r²SCAN predicts that a (110) slab of stannite Cu₂ZnGeS₄ in I-42m (remark: may be polar) has a surface energy of 0.6 J/m².

rev-vdW-DF2 predicts that monoclinic Bi₃InS₆ in P2₁/m has an E_f of -0.4 eV per atom.

r²SCAN predicts that a (-113) slab of triclinic CaAgF₅ in P-1 has a surface energy of 0.3 J/m².

r²SCAN predicts that Heusler Co₂MnGa has a V/N of 11 Å^3/atom.

r²SCAN gives Ag3Ga(PO4)2 in C2/m a calculated smallest valence-to-conduction band separation at the same k-point of 2.20 eV.

GGA-PBEsol gives hexagonal Gd₂Fe₂I in P6₃/mmc (remark: the magnetic order is undecided) a magnetization M of 2.5 μB per atom.

r²SCAN gives a (10-11) slab of Ni3Ti-type TiPd₃ a surface energy of 2.0 J/m².

r²SCAN gives Tm4Ni2C5 in Pmm2 a modulus of rigidity of 101 GPa and a Young's modulus E of 248 GPa.

r²SCAN predicts that tetragonal Eu₂AgGa₇ in P-4m2 has an E_f of -0.5 eV per atom.

r²SCAN gives tetragonal Gd₂CoAl₄Sn₂ in I4/mmm a magnetization M of 0.0 μB per atom.

r²SCAN gives monoclinic Sr₄LaO(BO₃)₃ in Cm a theoretical density of 4.31 g cm⁻³, a ΔE vs. competing phases of 9 meV/atom and a crystal binding energy relative to isolated atoms of 6.39 eV per atom.

an optimally tuned hybrid (PBE-based) predicts that monoclinic MgGa₂SnN₄ in Pc has a short-range HFX fraction αSR (tuned) of 21.5 % and a WF spread Ω for the orbital used to tune the hybrid of 1.58 Å².

r²SCAN+rVV10 gives a (110) slab of tetragonal KInTe₂ in I4/mcm (remark: may be polar) a surface energy of 0.8 J/m².

r²SCAN gives pyrochlore Dy₂Mo₂O₇ a bulk modulus of 205 GPa.

r²SCAN+U gives tetragonal CsBa₂Cr₂F₁₁ in I4/mmm a theoretical density of 4.34 g cm⁻³ and a ΔE vs. competing phases of -5 meV/atom.

r²SCAN predicts that HfZrCo4B4 in P4/mmm has a V/N of 10 Å^3/atom.